Within DFT-PBE, PtZnGe2 (P-3m1) is found to have an energy of formation of -0.20 eV/atom.

Within PBE+D3(BJ), HfTiSe4 (P-3m1) is found to have an energy of formation of -1.21 eV/atom.

ordered Ge0.5Sn0.5Se0.25Te0.75 (P4/mmm) was studied in PET-OMat-S (machine-learned potential), where its energy of formation equals -0.19 eV/atom.

TbCo2Ga3 (Cmcm) was studied in DFT-PBE, where its energy of formation equals -0.45 eV/atom.

Ca2PbH6 (P-3m1) was studied in SevenNet-0 (machine-learned potential), where its energy of formation equals -0.27 eV/atom.

Within DFT-PBE, Ti3Fe2Si3 (P63/mcm) is found to have an energy of formation of -0.66 eV/atom.

ordered Cd0.5Mg0.25Zn0.25Te (P2221) was studied in PBE+D3(BJ) (remark: doubtful: it includes the strain energy of another functional's geometry), where its energy of formation equals -0.45 eV/atom.

Within rev-vdW-DF2, TiCrBi (P-62m) (remark: doubtful: it includes the strain energy of another functional's geometry) is found to have an energy of formation of 0.31 eV/atom.

Ru2PtNiAl4 (R-3m) was studied in DFT-PBE, where its energy of formation equals -0.78 eV/atom.

Within DFT-r2SCAN, ordered Zr0.25Ti0.75O2 (C222) (remark: doubtful: it includes the strain energy of another functional's geometry) is found to have an energy of formation of -3.39 eV/atom.

Within PBE+D3(BJ), HfSSe (C2/m) is found to have an energy of formation of -1.52 eV/atom.

Within revPBE, ordered PdGe0.5Si0.5 (Pmn21) (remark: doubtful: it includes the strain energy of another functional's geometry) is found to have an energy of formation of -0.44 eV/atom.

Within AM05, ordered FeS0.5Te0.25Se0.25 (P-6m2) (remark: doubtful: it includes the strain energy of another functional's geometry) is found to have an energy of formation of -0.12 eV/atom.

GaCrO3 (R3c) was studied in DFT-PBE, where its energy of formation equals -1.86 eV/atom.

Within DFT (LDA), ordered Cd0.5Zn0.5SnO3 (R3) (remark: doubtful: it includes the strain energy of another functional's geometry) is found to have an energy of formation of -1.65 eV/atom.

ordered Sn0.5Si0.5C (P3m1) was studied in PET-MAD-S 1.6 (machine-learned potential), where its energy of formation equals 0.37 eV/atom.

Within PET-OMat-S (machine-learned potential), ordered Ga0.2Sc0.8N (R-3m) is found to have an energy of formation of -1.57 eV/atom.

BaLaZr2O6 (Fm-3m) was studied in DFT-r2SCAN, where its energy of formation equals -3.46 eV/atom.

Within PBE+D3(BJ), PtSeTe (P3m1) is found to have an energy of formation of -0.38 eV/atom.

Mn6PbGaC2 (P4/mmm) was studied in WC (remark: doubtful: it includes the strain energy of another functional's geometry), where its energy of formation equals 0.01 eV/atom.

Within DFT (LDA), BAl5N6 (R32) (remark: doubtful: it includes the strain energy of another functional's geometry) is found to have an energy of formation of -1.50 eV/atom.

HfSn2GeO8 (P2/m) was studied in DFT (LDA) (remark: doubtful: it includes the strain energy of another functional's geometry), where its energy of formation equals -2.43 eV/atom.

La2ScTaO7 (Cmmm) was studied in DFT-r2SCAN, where its energy of formation equals -3.48 eV/atom.

Within rSCAN, MoFeCu2 (Pmmm) (remark: doubtful: it includes the strain energy of another functional's geometry) is found to have an energy of formation of 0.30 eV/atom.

TiGe3O8 (Immm) was studied in SevenNet-l3i5+D3(BJ) (machine-learned potential), where its energy of formation equals -2.03 eV/atom.

LuAlO3 (R32) was studied in DFT-PBE (remark: doubtful: it includes the strain energy of another functional's geometry), where its energy of formation equals -3.04 eV/atom.

Within MACE-MPA-0 (machine-learned potential), YAlBN3 (P-3m1) (remark: doubtful: it includes the strain energy of another functional's geometry) is found to have an energy of formation of 0.09 eV/atom.

ScLuAl2O6 (I-42m) was studied in DFT-PBE (remark: doubtful: it includes the strain energy of another functional's geometry), where its energy of formation equals -3.12 eV/atom.

Within DFT-PBE, TiSi3O8 (Fmm2) (remark: doubtful: it includes the strain energy of another functional's geometry) is found to have an energy of formation of -2.87 eV/atom.

Within DFT-PBE, MgLa4Ni (F-43m) is found to have an energy of formation of -0.17 eV/atom.

ordered Sc0.5In0.5N (P-3m1) was studied in DFT-r2SCAN, where its energy of formation equals -1.05 eV/atom.

BiTaO4 (Cmmm) was studied in DFT-PBE (remark: doubtful: it includes the strain energy of another functional's geometry), where its energy of formation equals -2.05 eV/atom.